{"formula": "orthorhombic Ag3AsSe4", "sg": "Pmn2_1", "case": "(100) facet, 15.9 Å slab", "xc": "optB86b-vdW", "ionization potential (IP) [eV]": 5.25}
{"formula": "scheelite-type BaMoO4", "case": "(001) facet, 12.6 Å slab", "xc": "hybrid DFT (HSE06)", "ionization potential (IP) [eV]": 7.98}
{"formula": "Na3Sr2CaSb2Bi", "sg": "Amm2", "case": "(010) surface, 7.0 Å film", "xc": "DFT (PBEsol)", "ionization potential (IP) [eV]": 2.93}
{"formula": "orthorhombic Sb2OS2", "sg": "Cmc2_1", "case": "(110) facet, 3.7 Å slab", "xc": "hybrid DFT (HSE06)", "ionization potential (IP) [eV]": 6.15}
{"formula": "CsTaSBr4", "sg": "C2", "case": "(100) surface, 5.6 Å film", "xc": "vdW-DF-cx", "ionization potential (IP) [eV]": 6.59}
{"formula": "tetragonal VGeSb", "sg": "P4/nmm", "case": "(100) facet, 3.6 Å slab", "xc": "HSEsol", "ionization potential (IP) [eV]": 4.54}
{"formula": "monoclinic Ba2NbN3", "sg": "C2/c", "case": "(001) facet, 13.1 Å slab", "xc": "r2SCAN+D3(BJ)", "ionization potential (IP) [eV]": 3.66}
{"formula": "KNa2Sb", "case": "(110) slab, thickness ≈ 8 Å, Li substituted for the outermost Na", "xc": "DFT (r2SCAN)", "ionization potential (IP) [eV]": 3.50}
{"formula": "monoclinic ScBi2S4Cl", "sg": "C2/m", "case": "(010) facet, 7.8 Å slab", "xc": "DFT (r2SCAN)", "ionization potential (IP) [eV]": 6.56}
{"formula": "TiS3", "case": "two-dimensional crystal", "xc": "WC", "ionization potential (IP) [eV]": 5.31}
{"formula": "tetragonal Cs2OsO2Cl4", "sg": "I4/mmm", "case": "(100) facet, 3.6 Å slab", "xc": "hybrid DFT (HSE06)", "ionization potential (IP) [eV]": 6.79}
{"formula": "monoclinic K2HSBr", "sg": "P2_1/m", "case": "(010) facet, 12.0 Å slab", "xc": "HSE12s", "ionization potential (IP) [eV]": 5.59}
{"formula": "trigonal ThCu2P2", "sg": "P-3m1", "case": "(11-20) facet, 4.0 Å slab", "xc": "HSE12s", "ionization potential (IP) [eV]": 3.70}
{"formula": "rhombohedral HfTiSnS6", "sg": "R3", "case": "two-dimensional crystal, 1 layer thick", "xc": "MS1", "remark": "doubtful", "ionization potential (IP) [eV]": 6.80}
{"formula": "hexagonal ordered K2Mg0.5Cd0.5Sn", "sg": "P-6m2", "case": "(11-20) facet, 10.4 Å slab", "xc": "HSE12s", "ionization potential (IP) [eV]": 2.95}
{"formula": "Y2V2O7", "sg": "C2/m", "case": "(110) surface, 16.0 Å film", "xc": "HISS", "remark": "doubtful", "ionization potential (IP) [eV]": 4.23}